DFT results

SCAN predicts that a slab model of the (110) surface of ZnS (zinc sulfide) (thickness t ≈ 10 Å) has an E<sub>vac</sub> − E<sub>CBM</sub> of 3.3 eV.

DFT (LDA) gives a nanosheet of monoclinic ordered W<sub>0.5</sub>Mo<sub>0.5</sub>O<sub>3</sub> (Pm, No. 6) (2-layer) (remark: doubtful) an E<sub>vac</sub> − E<sub>CBM</sub> of 7.4 eV.

DFT (r2SCAN) gives the (10-10) face of hexagonal KMgSb (potassium magnesium antimonide) (P6<sub>3</sub>mc, No. 186) (film 8.3 angstroms in thickness) an E<sub>vac</sub> − E<sub>CBM</sub> of 1.5 eV.

PW91 gives the (11-20) 2H-Ge surface (slab thickness 10.0 Å, H-passivated) an E<sub>vac</sub> − E<sub>CBM</sub> of 3.6 eV.

DFT-PBE gives the (100) orthorhombic ordered Hf<sub>0.5</sub>Zr<sub>0.5</sub>O<sub>2</sub> surface (Pmmn, No. 59) (film 5.4 angstroms in thickness) an E<sub>vac</sub> − E<sub>CBM</sub> of 2.3 eV.

DFT (LDA) gives the (11-20) surface of SnSiC2 (R3m) (10.0 Å film) an E<sub>vac</sub> − E<sub>CBM</sub> of 4.9 eV.

DFT (LDA) predicts that a (110) film of HgS (about 12 Å thick) has an E<sub>vac</sub> − E<sub>CBM</sub> of 5.3 eV.

RPBE predicts that a nanosheet of H<sub>2</sub>CdO<sub>2</sub> has an E<sub>vac</sub> − E<sub>CBM</sub> of 1.4 eV.

HSE06@PBE gives the (11-20) trigonal LiBSe<sub>2</sub> surface (P3m1, No. 156) (film 3.5 angstroms in thickness) an E<sub>vac</sub> − E<sub>CBM</sub> of 2.9 eV.

SCAN predicts that the (100) orthorhombic In<sub>2</sub>AlAs<sub>2</sub>Sb surface (Imm2, No. 44) (film 6.5 angstroms in thickness) has an E<sub>vac</sub> − E<sub>CBM</sub> of 4.6 eV.

PBE+D3 predicts that the (10-10) 4H-SiC surface (P6<sub>3</sub>mc, No. 186) (slab thickness 10.7 Å, H-passivated) has an E<sub>vac</sub> − E<sub>CBM</sub> of 2.4 eV.

DFT-PBE gives the (100) surface of InAgTe2 (P-421m) (3.7 Å film) an E<sub>vac</sub> − E<sub>CBM</sub> of 4.5 eV.

PBE0@PBE predicts that the (001) rutile-type MgF<sub>2</sub> surface (film 6.2 angstroms in thickness) has an E<sub>vac</sub> − E<sub>CBM</sub> of 1.4 eV.

DFT-PBEsol predicts that the (11-20) surface of InGaNAs (P3m1) (5.6 Å film) has an E<sub>vac</sub> − E<sub>CBM</sub> of 4.7 eV.

PBE+D4 gives the (110) zinc-blende GaP surface (film 11.5 angstroms in thickness) an E<sub>vac</sub> − E<sub>CBM</sub> of 4.2 eV. Experiment gives it an electron affinity of 3.45 eV (single crystal, (110) face, cleaved surface, approximate preliminary value, photoemission).

r²SCAN+D3(BJ) predicts that the (110) tetragonal SrCaSbI surface (P4/mmm, No. 123) (film 9.9 angstroms in thickness) has an E<sub>vac</sub> − E<sub>CBM</sub> of 2.8 eV.

DFT-PBEsol gives the (100) tetragonal LaBC surface (I4mm, No. 107) (film 9.9 angstroms in thickness) an E<sub>vac</sub> − E<sub>CBM</sub> of 1.9 eV.

hybrid DFT (HSE06) gives the (010) face of orthorhombic In<sub>2</sub>GaSb<sub>3</sub> (indium gallium antimonide) (Imm2, No. 44) (film 20.3 angstroms in thickness) an E<sub>vac</sub> − E<sub>CBM</sub> of 4.0 eV.

DFT (LDA) predicts that a slab model of the (10-10) surface of AlAs (aluminum arsenide) (ca. 14 Å thick, outermost arsenic exchanged for nitrogen) has an E<sub>vac</sub> − E<sub>CBM</sub> of 4.2 eV.

DFT-PBE gives a sheet of W4TeS7 (remark: doubtful) an E<sub>vac</sub> − E<sub>CBM</sub> of 5.5 eV.

DFT-PBE gives the (001) rock-salt NaH surface (film 12.0 angstroms in thickness) an E<sub>vac</sub> − E<sub>CBM</sub> of 0.9 eV.

DFT-PBEsol gives the (010) orthorhombic SnSi<sub>2</sub>Ge<sub>3</sub> surface (Imm2, No. 44) (slab thickness 18.2 Å, H-passivated) an E<sub>vac</sub> − E<sub>CBM</sub> of 3.7 eV.

HSE06@PBE predicts that the (100) tetragonal ordered AgI<sub>0.5</sub>Br<sub>0.5</sub> surface (P4/nmm, No. 129) (film 4.3 angstroms in thickness) has an E<sub>vac</sub> − E<sub>CBM</sub> of 3.4 eV.

DFT (LDA) predicts that a nanosheet of trigonal ordered GaTe<sub>0.5</sub>Se<sub>0.5</sub> (P3m1, No. 156) (thickness 1 layer) (remark: doubtful) has an E<sub>vac</sub> − E<sub>CBM</sub> of 4.3 eV.

DFT-PBEsol predicts that the (100) surface of Al5P4As (I-4) (8.7 Å film) has an E<sub>vac</sub> − E<sub>CBM</sub> of 4.7 eV.

HSE06@PBE gives the (010) surface of CsInSe3 (P21/c) (11.8 Å film) an E<sub>vac</sub> − E<sub>CBM</sub> of 2.7 eV.

DFT-PBE predicts that the (10-11) α-Ga<sub>2</sub>O<sub>3</sub> surface (film 4.1 angstroms in thickness) has an E<sub>vac</sub> − E<sub>CBM</sub> of 4.7 eV. In experiments on Ga2O3 (C2/m), the electron affinity is 4 eV.

vdW-DF-cx predicts that a nanosheet of α-SnO (thickness 1 layer) has an E<sub>vac</sub> − E<sub>CBM</sub> of 2.5 eV. In the lab, SnO (P4/nmm) shows an electron affinity of 3.8 eV (printed film about 4 nm thick, UPS).

DFT-PBE predicts that the (010) surface of RbBSe3 (P21/c) (12.3 Å film) has an E<sub>vac</sub> − E<sub>CBM</sub> of 2.0 eV.

PBE+D3 gives the (11-20) rhombohedral ZnGePAs surface (R3m, No. 160) (film 7.8 angstroms in thickness) an E<sub>vac</sub> − E<sub>CBM</sub> of 4.6 eV.

r²SCAN+D3(BJ) gives a sheet of HfSSe (P21/m) (1 layer) an E<sub>vac</sub> − E<sub>CBM</sub> of 5.0 eV.

revPBE gives the (100) orthorhombic In<sub>3</sub>P<sub>2</sub>As surface (Imm2, No. 44) (film 4.2 angstroms in thickness) an E<sub>vac</sub> − E<sub>CBM</sub> of 3.4 eV.